First-principles data

[rev-vdW-DF2] MoO(PhEt) adsorbed on Mo(321), PhEt: ethylbenzene: d_min(Mo_ads-Mo_surf) = 2.41 Å, d_min(C–Mo), adsorbate C to surface Mo = 2.20 Å, d_min(O–Mo), adsorbate O to surface Mo = 2.03 Å, longest intra-adsorbate C-C bond length = 1.53 Å, adsorbate Mo–C bond length = 2.62 Å, adsorbate Mo–O bond length = 2.08 Å